In3GaAl2N6 [P1] by r2SCAN -> volume 13.0 Å³ per atom
Au4 Bi1 In2 Sb1 [Cccm] by r2SCAN -> calculated band gap 0.00 eV